Calculated properties

Formula	Space group	Method	Result
Pd2NiSr2	Immm, no. 71	r2SCAN meta-GGA	avg. Bader vol. (Sr) 19.6 Å³; avg. Bader vol. (Ni) 21.5 Å³; avg. Bader vol. (Pd) 26.0 Å³
Ga4SrS7	Pmn21, no. 31	r2SCAN meta-GGA	avg. Bader vol. (Sr) 22.8 Å³; avg. Bader vol. (Ga) 12.2 Å³; avg. Bader vol. (S) 29.6 Å³
Nb2Se	C2/m, no. 12	r2SCAN meta-GGA	avg. Bader vol. (Nb) 16.5 Å³; avg. Bader vol. (Se) 23.3 Å³
GaIn2LiI4	P2/m, no. 10	r2SCAN+rVV10	avg. Bader vol. (Li) 4.6 Å³; avg. Bader vol. (In) 31.7 Å³; avg. Bader vol. (Ga) 23.5 Å³; avg. Bader vol. (I) 48.2 Å³